We ran r²SCAN on a dilute Se solute in C54 TiSi₂ (space group Fddd) and found that its E_sol(Se_Si) is 0.12 eV, its E_sol(Se_Si) at the solubility limit is 1.35 eV, its misfit volume of substitutional selenium on the silicon sublattice is 3.2 Å³ and its Se_Si–vacancy binding energy is 0.75 eV.